[RPBE ΔSCF on r2SCAN+rVV10 geometries] clean W(110), surface W atom (bonded to H and 10 W; level with the adsorbate-free surface's top heavy atom; one of 2 alike) beside reacted HCl (split into Cl (on W) and H (on W)), coverage 0.88 per nm² (remark: its lab check passed, but had no case like this; other products may be lower): W 4f7/2 BE (vs. EF, one-point calibration to experiment) = 31.19 eV, ΔBE(W 4f7/2) vs. the substrate peak = -0.21 eV